First-principles data

1. oxygen vacancy in amorphous In–Ga–Zn–O (In:Ga:Zn = 10:1:1), sample #7, 177 atoms: DD-PBE0 + transition-state theory with r2SCAN prefactors (remark: a learned potential made the glass; not checked against measurements; the highest saddle's energy is only estimated; corrected for the glass's own relaxation) effective activation energy of defect diffusion, charge state +2, 100 to 400 °C 1.12 eV, log₁₀(D₀ / cm² s⁻¹) for charge state +2, 100–400 °C -2.5
2. clean W(110), reaction HfCpCl3 → Hf(C5H5)Cl2* + Cl* (HfCpCl3 = trichloro(cyclopentadienyl)hafnium) at a full inhibitor layer of (dimethylamino)trimethylsilane (bound by SiMe3(NMe2) → SiC5H14N* + ½ H2; 2.0 per nm²), less one molecule per cell,, cell footprint 1.48 nm²: rev-vdW-DF2//r2SCAN+rVV10 (remark: not checked against measurements) reaction energy with the products still adsorbed, referenced to the separated reactants -2.80 eV